Simulation summary

rev-vdW-DF2 run on SiClI3* → SiI3* + Cl* on the Si-terminated C54-TiSi2(111) surface (remark: this method missed its lab check; only an estimate, as no saddle converged) finished: intrinsic activation energy of the surface step, from the adsorbed reactant = 0.39 eV, transition-state energy referenced to the vapour-phase reactant = -0.34 eV
PBEsol ΔSCF on r2SCAN+rVV10 geometries run on Si(100)-(2×1):H,OH with one of each on every dimer and all OH along the same edge of the row, surface O atom (bonded to Si, and to Al of the adsorbate; level with the adsorbate-free surface's top heavy atom; one of 2 alike) beside the adsorbed product of the step O-H* + O-AlCl2* → (O)2AlCl* + HCl (earlier: AlCl3 monomer binds at O-H and loses Cl as HCl), coverage 0.85 per nm² (remark: its lab check passed, but had no case like this; the product may have lower forms) finished: O 1s XPS peak position on a binding-energy scale zeroed at the adsorbate-free surface's vacuum level and calibrated with one measured line = 535.72 eV
LAK on r2SCAN geometries run on InGaZnO4 in a low-density amorphous state at 5.53 g/cm³, O atom (bonded to 1 In, 1 Ga and 2 Zn; 3.17 Å from the defect) at an O vacancy (charge 0; the missing O was bonded to 2 In, 1 Ga and 1 Zn; nearest metals Zn at 1.5 Å, Ga at 1.6 Å, In at 2.3 Å, In at 2.6 Å and Zn at 3.8 Å) (remark: such values missed their lab check; a learned potential made the glass) finished: nuclear quadrupole coupling constant C_Q of ¹⁷O = -3.93 MHz
r2SCAN+rVV10 on rescaled PBEsol geometries run on W (space group Im-3m, #229), [001] step on the (110) surface, unreconstructed, one layer high (remark: this method missed its lab check) finished: step energy per unit length normalized to that of the step along [1-11] = 1.46, isolated-step energy per unit length (extrapolated from terrace widths of 4.5 to 13.4 Å) = 324.9 meV/Å
transition-state theory on r2SCAN+rVV10 run on clean Mo(110), MoO2Cl2 adsorbed on a full inhibitor layer of 2,2,6,6-tetramethyl-3,5-heptanedione (enol) (bound by Hthd → C11H19O2* + ½ H2; 1.3 per nm²), less one molecule per cell,, 1.54 nm² cell, gas at 10 Pa (remark: not checked against measurements; with estimated vibrations) finished: log₁₀ of the equilibrium fractional surface coverage of the undissociated molecule at 400 °C, reactions excluded = 0.0
ωB97M-V//r2SCAN+rVV10 run on F-terminated wurtzite ZnO(10-10) with 11.9 F/nm², reaction Zn* + F* + H2O(g) → Zn(OH)* + HF(g) at a top Zn atom (originally bonded to 4 F and 1 O), 1.34 nm² cell (remark: not checked against measurements; the surface is metastable, as it has a lower form) finished: reaction energy of the ligand uptake step = -0.02 eV
binary-encounter-Bethe (BEB) theory on Hartree-Fock orbitals with an ωB97M-V threshold run on gaseous SiH(OEt), name: ethoxohydridosilicon (remark: not checked against measurements) finished: rate coefficient for ionization by electron impact (Maxwell–Boltzmann distribution, k_BT_e = 2 eV) = 4.1e-16 m³/s, rate coefficient for ionization by electron impact (Maxwell–Boltzmann distribution, k_BT_e = 3 eV) = 2.7e-15 m³/s, rate coefficient for ionization by electron impact (Maxwell–Boltzmann distribution, k_BT_e = 5 eV) = 1.5e-14 m³/s, rate coefficient for ionization by electron impact (Maxwell–Boltzmann distribution, k_BT_e = 10 eV) = 7.5e-14 m³/s
HSE06 run on a Si dangling bond (backed by three N) with added H near the interface of SiO2 on Si3N4, 2.0 Å into the amorphous Si3N4 from interface 1 (remark: one site in one model; a lower structure may be missing; not checked against measurements) finished: binding energy E_b referenced to an isolated H atom, positive for a bound state, with the defect charge unchanged at 0 = 4.10 eV, E_bind of H (isolated-atom reference, positive = stable against loss of the atom), E_F at the amorphous Si3N4 VBM = 2.99 eV, E_b(H) at E_F = midgap of a-Si3N4 (vs. free H atom, E_b > 0 means bound) = 4.10 eV, energy gain on capture of a free H atom (positive if bound), Fermi level at the a-Si3N4 conduction band minimum = 2.44 eV
r2SCAN+rVV10 with PBEsol's Born charges and ε∞ run on Sn-alloyed CaTiO3 perovskite with 4 Sn on the Ti sublattice per 8 formula units, one quasi-random cell, stress-free, space group P1, pseudocubic axes a ≤ b ≤ c, single domain at 0 K and fixed strain (remark: this method missed its lab check; the cell is polar, so this may be a frozen ferroelectric's response; r2SCAN+rVV10 overestimates undoped CaTiO3's permittivity) finished: isotropic average of the static dielectric tensor = 37.2, total (electronic + ionic) dielectric constant along a = 55.6, total (electronic + ionic) dielectric constant along b = 27.3, static dielectric constant along c = 28.8
HSE06 on r2SCAN geometries run on La2 O3 (space group P-3m1, #164), A-type structure, in shear on (10-11) along [-12-10], other stresses relaxed (remark: the indices depend on the axes' setting, which may be turned 180° about c from the usual one; on a coarse k-mesh that may miss the band edges) finished: band gap at the r2SCAN maximum stress = 5.00 eV
RPBE//r2SCAN+rVV10 run on clean InP(111)A-2×2, reaction Zn(C2H5)2(g) → ZnC2H5* + C2H5* (dissociative adsorption; ZnC2H5 goes to the P atom and C2H5 to the In atom) at two bonded surface atoms (bare In and bare P), 1.80 nm² cell (remark: r2SCAN+rVV10 missed its lab check on barriers) finished: activation energy from the adsorbed state = 0.25 eV, apparent activation energy (TS relative to the separated reactants) = 0.64 eV, reverse reaction barrier = 1.45 eV, energetic span of the reaction path (largest rise from any state to a later one) = 0.64 eV
HSE06 run on alpha-quartz SiO2, C–O complex (C_Si–O_i), charge -1, spin 1/2, about C1 symmetry, nucleus: C with 4 O at 1.32 to 1.42 Å, part of the defect, 2.77 Å from the atom with the most spin (remark: this charge is never the stable one) finished: smallest-magnitude principal component of the carbon-13 HFC tensor = -3.19 MHz, principal ¹³C hyperfine coupling constant of intermediate magnitude = -5.85 MHz, A(¹³C) principal value (largest in magnitude) = -7.26 MHz, core-polarization contribution to the ¹³C isotropic hyperfine coupling constant = 0.57 MHz
harmonic transition-state theory on r2SCAN+rVV10//rev-vdW-DF2 run on the reaction CCHCO* → CHC* + CO* on Ir(211) (remark: the same calculation in rev-vdW-DF2 missed its lab check on barriers) finished: log10 k_fwd (s⁻¹) at 200 °C = 9.7, log10 k_fwd (s⁻¹) at 300 °C = 10.4, log10 k_fwd (s⁻¹) at 400 °C = 10.8, 300 °C reverse rate constant per site at unit coverages, log10(k/s⁻¹) = -3.7
r2SCAN+rVV10 on rescaled rev-vdW-DF2 geometries run on S in place of one Si atom 4.1 Å below the Si-terminated NbSi2(10-12) surface (remark: the same calculation in rev-vdW-DF2 missed its lab check on pure metals) finished: S_Si defect formation energy with chemical potentials from gas-phase H2S minus H2 for S and the elemental solid for Si = 0.40 eV
transition-state theory on r2SCAN+rVV10 run on non-crystalline Al2O3 with 7.2 surface OH groups per square nanometer, Mo(CO)6 adsorbed on a full inhibitor layer of ethanethiol (bound by EtSH + OH* → C2H5S* + H2O; 4.5 per nm²), less one molecule per cell,, 1.11 nm² cell (remark: not checked against measurements; one patch of a glass that a learned potential made; the slab has a lower form; with estimated vibrations) finished: activation energy for molecular desorption from the Arrhenius equation at 250 °C = 0.57 eV, log10 A (s⁻¹), molecular desorption, 250 °C = 16.4, decadic logarithm of the molecular desorption rate constant in s⁻¹ at 150 °C = 9.6, decadic logarithm of the molecular desorption rate constant in s⁻¹ at 250 °C = 10.9, decadic logarithm of the molecular desorption rate constant in s⁻¹ at 350 °C = 11.8
r2SCAN+rVV10 run on amorphous Si40C44H60 (SiC:H, [H] = 42 at.%), reaction Si-Si + HCl → Si-Cl + H-Si of one molecule with one Si-Si bond, at one 2.49 Å bond picked for a low product, with the attacked Si bonded to 1 H, 2 C and 1 Si, and the leaving Si to 3 C and 1 Si at angles of 98°, 107° and 135° to the bond, at the transition state (remark: the glass is a bond-switching model; the highest of 3 saddles) finished: magnitude of the imaginary frequency with all other glass atoms fixed = 680 cm^-1, distance between the attacked and leaving Si atoms = 3.19 angstrom, distance between the attacked Si and the Cl of the molecule = 3.25 angstrom, Cl(molecule)–H(transferred) distance = 1.54 angstrom, r(leaving Si···transferred H) = 3.14 angstrom
harmonic transition-state theory on RPBE//rev-vdW-DF2 run on acac ligand detachment from Rh(acac)3* to give Rh(acac)2* + acac* on Rh(111) with O preadsorbed at 5.1 × 10¹⁴ atoms/cm², 1.57 nm² cell, acac: acetylacetonate (remark: DFT didn't follow the whole path; may be too fast, as any rise to the separated fragments isn't counted; the reactant is unbound in this method, so this means little) finished: log10 k_fwd (s⁻¹) at 200 °C = 5.4, log10 k_fwd (s⁻¹) at 300 °C = 7.0, log10 k_fwd (s⁻¹) at 400 °C = 8.1
r2SCAN+rVV10 run on polar orthorhombic (Pca21) Hf0.5Zr0.5O2 with La on 6.25% of the cation sites and compensating vacancies on 1.56% of the O sites, (111) film at -2% biaxial strain, one quasi-random Hf15Zr15La2O63 cell, single domain, axis 1 the long one and 3 along the polarization as counted from fluorite (remark: not checked against measurements) finished: stiffness tensor element c11 = 395 GPa, stiffness tensor element c22 = 338 GPa, stiffness tensor element c33 = 354 GPa, stiffness tensor element c23 = 105 GPa, stiffness tensor element c13 = 128 GPa, stiffness tensor element c12 = 156 GPa
PBE0-D3(BJ) run on gas-phase reaction V(NEtMe)4 → VH(NEtMe)3 + MeN=CHMe finished: modulus of the imaginary harmonic frequency of the transition structure = 226 cm^-1, R_TS(C-H) for bond breaking = 1.869 angstrom, R_TS(V-N) for bond breaking = 2.424 angstrom, interatomic distance between vanadium and hydrogen in the transition state, for the bond that forms = 1.725 angstrom
ωB97M-V with measured sublimation enthalpies run on the reaction Ru(acac)3(g) + 15/2 H2(g) → Ru(s) + 6 CO(g) + 9 CH4(g), acac: acetylacetonate (remark: this method missed its lab check) finished: heat of reaction at 298 K (ΔH) = -3.06 eV
HSE06 run on C (space group Fd-3m), Ni on C's site, charge +1, 1 unpaired electron (remark: rough, as its spin state depends on the k-points; rough, as a distortion around the defect is nearly unstable) finished: k_stretch(Ni–C) for the nearest C = 24.7 eV/Å², k_stretch(Ni–C) for the 2nd–4th closest C atoms to Ni = 22.5 eV/Å²
r2SCAN+rVV10 run on freestanding (001)-oriented antipolar Pbca ZrO2 thin film with a thickness of 6 cation layers, indexed on a 10.1 × 5.3 × 5.1 Å cell, at -3% biaxial strain, bare (remark: not checked against measurements) finished: mean bond length in cation plane 1 from each surface, averaged over both sides = 2.062 angstrom, mean bond length in cation plane 2 from each surface, averaged over both sides = 2.124 angstrom, mean bond length in cation plane 3 from each surface, averaged over both sides = 2.124 angstrom
r2SCAN run on amorphous In-Zn-O with In:Zn = 1:2, O atom (bonded to 3 In and 1 Zn; to 2 In and 1 Zn without the defect; 2.90 Å from the defect) at an O vacancy (charge 0; the missing O was bonded to 2 In and 2 Zn; nearest metals In at 2.0 Å, Zn at 2.0 Å, Zn at 2.1 Å, In at 2.4 Å and Zn at 3.4 Å) (remark: not checked against measurements; a learned potential made the glass; it may ionize in a larger cell; with the core hole its sign may differ) finished: initial-state O 1s binding energy relative to the average for oxygen in the defect-free film = 0.14 eV, O 1s binding energy shift in the initial-state approximation, relative to the same atom without the defect = 0.36 eV
r2SCAN run on In2O3 (amorphous), O atom (bonded to 4 In at 2.10 to 2.23 Å) (the lower in coupling of 2 such), defect-free, quenched sample 2 (remark: such values missed their lab check; a learned potential made the glass) finished: nuclear quadrupole coupling constant C_Q of ¹⁷O = -2.92 MHz, quadrupolar asymmetry parameter η_Q = 0.62